crystal; system; functional; remark; stable charge state at the VBM of amorphous Al2O3 [e]; stable charge state at the CBM of amorphous Al2O3 [e]
missing O atom with Cl added, near the boundary of amorphous Al2O3 on amorphous SiO2; 0.6 Å deep in a-Al2O3, measured from interface 1; HSE06; "one site in one model; shallow levels aren't counted; includes a wider rearrangement of the stack; its depth differs with its charge"; 1; -1